With r2SCAN shifted to the HSE06 gap, we obtain for CuSb(PO4)2 (P21/m) an ideal solar cell efficiency for a 0.5 μm thick absorber with direct absorption only of 29.7 %.
Calculations on C16H16Cl2N2O3 (P-1) with r2SCAN+rVV10 shifted to the HSE06 gap yield an ideal solar cell efficiency for a 0.5 μm thick absorber with direct absorption only of 0.7 %.
With r2SCAN+rVV10 shifted to the HSE06 gap, we obtain for trigonal CsHgAl2I8 (P-3) an ideal solar cell efficiency for a 0.5 μm thick absorber with direct absorption only of 5.9 %.
Calculations on tetragonal CuNiFeF6 (P42nm) with r2SCAN+U shifted to the HSE06 gap yield an ideal solar cell efficiency for a 0.5 μm thick absorber with direct absorption only of 18.7 %.
Calculations on Cr2P5O15 (P2/c) with r2SCAN+U shifted to the HSE06 gap yield an ideal solar cell efficiency for a 0.5 μm thick absorber with direct absorption only of 5.0 %.
Calculations on trigonal Ba2Ti2F11 (P3221) with r2SCAN+U shifted to the HSE06 gap yield an ideal solar cell efficiency for a 0.5 μm thick absorber with direct absorption only of 1.3 %.
Calculations on monoclinic Ag2NiGaF8 (P2/m) with r2SCAN+U shifted to the HSE06 gap yield an ideal solar cell efficiency for a 0.5 μm thick absorber with direct absorption only of 9.7 %.
With r2SCAN+U shifted to the HSE06 gap, we obtain for NaV2O5 (Pmn21) an ideal solar cell efficiency for a 0.5 μm thick absorber with direct absorption only of 10.9 %.